Ag₂Zn₂SiO₅ (space group C2, monoclinic) was studied in r²SCAN, where its holes' least distance to the next band, among the states near their edge equals 0.07 eV, its hole mass in the lightest direction equals 4.20 mₑ, its hole mass in the heaviest direction equals 8.48 mₑ, its distance from the holes' edge to the other spin's equals 0.00 eV and its holes' distance to the next band at their edge equals 0.33 eV.